Computed values

Q: What does EAM (force field) give for the (110) surface of WCoCuAl (P4mm, No. 99) (5.9 Å thick)?
A: The E_surf is 1.80 J m-2.

Task: estimate the MEAM (force field) result for the (001) surface of CoFe (Imma, No. 74) (12.1 Å thick).
Answer: E_surf 2.45 J m-2

Task: estimate the LDA result for the (101) surface of CoSn2 (I4/mcm) (4.1 Å film) (remark: doubtful: it includes the strain energy of another functional's geometry).
Answer: E_surf 1.08 J m-2

Q: What does PBEsol+U give for the (11-20) surface of ordered ZnSe0.5Te0.5 (P3m1, No. 156) (6.2 Å thick) (remark: doubtful: it includes the strain energy of another functional's geometry)?
A: The E_surf is 0.34 J m-2.

Task: estimate the r2SCAN+D3(BJ)-ATM result for the (11-20) surface of Cu2AlGaO4 (P-3m1, No. 164) (4.4 Å thick).
Answer: E_surf 1.58 J m-2

Task: estimate the PET-MAD-S 1.6 (machine-learned potential) result for the (010) surface of GeSi2N4 (P21/m) (7.4 Å film).
Answer: E_surf 2.74 J m-2

Q: What does PET-OMat-S (machine-learned potential) give for the (111) surface of LaB6 (Pm-3m, No. 221) (11.9 Å thick)?
A: The E_surf is 1.58 J m-2.

Q: What does MACE-MPA-0+D3(BJ) (machine-learned potential) give for the (110) surface of zincblende GaAs (F-43m, No. 216) (18.3 Å thick)?
A: The E_surf is 0.83 J m-2.
In experiments on the (110) surface of GaAs (F-43m), the surface energy is 0.87 J/m² ((110) face, fracture energy, fracture experiments).

Q: What does PET-OMAD-S (machine-learned potential) give for the (001) surface of Ti4NbN5 (Immm, No. 71) (15.0 Å thick)?
A: The E_surf is 2.90 J m-2.

Task: estimate the LDA result for the (001) surface of bcc K (7.8 Å thick) (remark: doubtful: it includes the strain energy of another functional's geometry).
Answer: E_surf 0.14 J m-2
When K (bcc, Im-3m) is measured, the mean surface energy is 0.149 J/m².

Task: estimate the RPBE result for the (100) surface of VNbO4 (P-42_1m, No. 113) (4.7 Å thick) (remark: doubtful: it includes the strain energy of another functional's geometry).
Answer: E_surf 0.68 J m-2

Q: What does MACE-MPA-0 (machine-learned potential) give for the (11-20) surface of WC-type NbN (10.4 Å thick)?
A: The E_surf is 2.39 J m-2.